First-principles data

Task: estimate the r²SCAN result for Na2Cu11Au6 (R-3m).
Answer: enthalpy of formation -0.07 eV/atom

Q: What does r2SCANh give for triclinic Be₄O₅Sr (P1, No. 1)?
A: The volume per atom is 9.5 Å³ per atom.

Task: estimate the r²SCAN result for hexagonal Co₇Pt (P6̄m2, No. 187).
Answer: volume per atom 11.4 Å³ per atom

Q: What does r2SCAN+rVV10 give for rhombohedral Rb₃Sb₇ (R3̄, No. 148)?
A: The crystallographic density Dx is 4.46 g cm⁻³, the decomposition energy (negative if stable) is 63 meV atom⁻¹ and the cohesive energy is 2.50 eV/atom.

Task: estimate the r2SCAN+rVV10 result for Ta3NbB4S2 (P3m1).
Answer: crystallographic density Dx 9.31 g cm⁻³, cohesive energy 7.07 eV/atom and DOS at the Fermi level 0.34 per eV per atom

Task: estimate the r2SCAN+rVV10 result for rhombohedral Li₄PrSb₃Zn (R3m, No. 160).
Answer: volume per atom 22.6 Å³ per atom

Task: estimate the GGA-PBE result for tetragonal SbTi₃ (I4/mcm, No. 140).
Answer: enthalpy of formation -0.33 eV/atom

Q: What does r2SCAN+rVV10 give for orthorhombic AgAsK₂ (Cmcm, No. 63)?
A: The calculated smallest valence-to-conduction band separation at the same k-point is 1.58 eV.

Q: What does r²SCAN give for trigonal CdO₈PbSe₂ (P321, No. 150)?
A: The crystallographic density Dx is 5.35 g cm⁻³, the decomposition energy (negative if stable) is 49 meV atom⁻¹ and the cohesive energy is 3.61 eV/atom.

Q: What does GGA-PBE give for orthorhombic B₆Re₂Y (Immm, No. 71)?
A: The crystallographic density Dx is 9.59 g cm⁻³, the decomposition energy (negative if stable) is 135 meV atom⁻¹, the cohesive energy is 6.78 eV/atom and the DOS at the Fermi level is 0.36 per eV per atom.

Task: estimate the r2SCAN+U result for monoclinic CsMoO₇P₂ (P2₁/c, No. 14).
Answer: volume per atom 15.2 Å³ per atom

Task: estimate the HSE result for orthorhombic Cs₂CuNbSe₄ (Fddd, No. 70).
Answer: calculated energy gap 2.17 eV